magnesium mercury zinc telluride (MgHgZnTe₃) (space group Cm), Hg-site Cd (Cd_Hg), site fraction 1/6
functional: HSE06 hybrid DFT
computed largest energy gap near the Fermi level: 1.688 eV
computed energy of the lowest unoccupied state relative to the highest occupied state: 1.688 eV

magnesium zirconium oxide (Mg₆ZrO₈) (space group Fm3̄m), O-site P (P_O) (5-fold site), site fraction 1/32
functional: rMS-RPBEl
computed largest energy gap near the Fermi level: 2.334 eV
computed energy of the lowest unoccupied state relative to the highest occupied state: 1.032 eV

cesium sodium cobalt fluoride (Cs₂NaCoF₆) (space group R3̄m)
functional: DFT (PBEsol)
remark: doubtful: two programs disagree under PBEsol
computed largest energy gap near the Fermi level: 1.643 eV

MgCdTe2 (space group P1), Hg substituting for Cd (site 1 of 2), 1 in 8
functional: M06
computed largest energy gap near the Fermi level: 2.665 eV
computed energy of the lowest unoccupied state relative to the highest occupied state: 2.665 eV

MgC₂O₄ (magnesium oxalate) (space group P2₁/c)
functional: DD-r2SCANH
computed largest energy gap near the Fermi level: 7.260 eV
computed energy of the lowest unoccupied state relative to the highest occupied state: 7.260 eV

Pb₅CdSe₃Te₃ (space group P1)
functional: AM05
computed largest energy gap near the Fermi level: 0.591 eV
computed energy of the lowest unoccupied state relative to the highest occupied state: 0.591 eV

K₃H₂GeNO₃ (space group P1̄)
functional: GW (G0W0@HSE06)
computed largest energy gap near the Fermi level: 6.038 eV
computed energy of the lowest unoccupied state relative to the highest occupied state: 6.038 eV

In₂MnTeO₈ (space group Cmmm)
functional: HSE06 hybrid DFT
computed largest energy gap near the Fermi level: 2.053 eV
computed energy of the lowest unoccupied state relative to the highest occupied state: 2.053 eV
largest local magnetic moment (spin contribution): 3.013 Bohr magnetons